At the r2SCAN level, FeRu4Ir4 [I4/mmm] shows a volume-normalized absorption cross section of a small nanosphere in water (400–700 nm) of 6.5 μm²/μm³ and a volume-normalized absorption cross section of a small nanosphere in water (700–1350 nm) of 1.8 μm²/μm³.

At the r2SCAN level, Rh3InSnS2 [R-3m] shows a stiffness matrix element C11 of 228 GPa, a stiffness matrix element C12 of 79.7 GPa, a stiffness matrix element C13 of 66.0 GPa, a stiffness matrix element C33 of 188 GPa, a stiffness matrix element C44 of 55.9 GPa and a stiffness matrix element C14 of -12.3 GPa.

According to r2SCAN, Zn3AuAg4 [Pmm2] has a mean imaginary dielectric constant ε₂ due to interband transitions at wavelengths of 800 to 2500 nm of 32.

According to r2SCAN, Nb3VMo8 [Immm] has an intraband plasma frequency of 6.46 eV, a square root of the mean-square Fermi velocity of 7.36 ×10⁵ m/s, a λ × ρ0 of 9.43 ×10⁻¹⁶ Ω m², a smallest intraband plasma frequency of 6.23 eV, a maximum plasma energy ħω_p of 6.65 eV and a product of resistivity and electron mean free path along the most favourable axis of 9.19 ×10⁻¹⁶ Ω m².